DFT-r2SCAN predicts that Al2CdC (P63/mmc, no. 194) has a formation energy per atom of 0.0 eV atom⁻¹. vdW-DF2 gives Zn6MnO8 (Fm-3m) a net magnetization of 0.2 Bohr magnetons per atom.